Simulation summary

1. BiGe2SbTe5 in Cm, monoclinic: MACE-MPA-0 (machine-learned potential) volume 33.2 Å^3/atom
2. AgCuIn4 (100) surface in I422, tetragonal, 6.8 Å film: PBE (remark: doubtful) electronic density of states near the Fermi level (within about 0.2 eV) 0.388 states/eV per atom
3. zinc-blende aluminium antimonide (110) surface, 4.4 Å film: HSE06 calculated smallest direct gap 2.252 eV; vs experiment: bulk AlSb (zincblende, F-43m): smallest direct gap 2.22 eV
4. orthorhombic plumbous oxide, ultrathin sheet, 1 layer: LDA ionisation energy 5.09 eV
5. bcc gold: PBE+rVV10L mean carrier speed at the Fermi energy 14.10 10⁵ m/s
6. AlF7Na2Ni weberite, neutral vacancy on the Ni sublattice, 44-atom cell: PBEsol average outward relaxation of the first-neighbor shell around the defect 0.118 angstrom, displacement d_max of the most displaced host atom 0.437 angstrom
7. AsNb4P5Ta2 in Cm, monoclinic, neutral vacancy on the Nb sublattice (site 4 of 4), 36-atom cell, from the pure elements: optB86b-vdW (remark: doubtful: it includes the strain energy of another functional's geometry) defect formation enthalpy ΔHf 4.03 eV
8. barium zirconium oxide in I4/mcm, tetragonal: PBEsol calculated density 6.296 g/cm³, mean nearest-neighbour (NN) spacing 2.240 angstrom, unit cell dimension a 5.899 angstrom, cell parameter along the c axis 8.384 angstrom, mean interatomic distance between zirconium and its 6 nearest neighbouring atoms 2.096 angstrom; vs experiment: BaZrO3 (perovskite type, Pm-3m): density 6.232 g/cm³ (X-ray cell volume)
9. K4Cl3Br in R-3m, S substituting for Br, 1 in 4: PBEsol unit cell dimension a 4.438 angstrom, cell parameter along the c axis 44.18 angstrom, mean distance between the dopant and its 6 nearest neighbours 3.217 angstrom, per-atom volume change ΔV/V0 -0.482 %
10. Mn2ZnAl in P4/mmm, (110) surface, 5.7 Å film: LDA electronic density of states near the Fermi level (within about 0.2 eV) 0.847 states/eV per atom, spin polarization ratio near the Fermi energy -43.46 %, largest atomic spin magnetic moment 3.085 μB
11. Nowotny–Juza lithium zinc nitride (110) surface, 8.6 Å film: PET-OMAD-S (machine-learned potential) specific surface energy 1.13 J m-2
12. hafnium dioxide in P-3m1, trigonal, ultrathin sheet, 1 layer: PBE+D3(BJ) electron affinity 3.00 eV; vs experiment: HfO2 (phase not stated): electron affinity 2.7 eV
13. As2Pd2Sr in I4/mmm, tetragonal, Sr-site La, 1 in 5: r²SCAN ΔE_sub -0.75 eV
14. ordered InTe0.5Se0.5 in R3m, rhombohedral, ultrathin sheet, 2 layers: HSE06 calculated smallest direct gap 1.545 eV
15. rock-salt magnesium monosulfide (110) surface in Fm-3m, cubic, 20.1 Å film: PBEsol ionisation energy 5.06 eV
16. tungsten diphosphide in C2/m, monoclinic: PBE ΔEf -0.38 eV/atom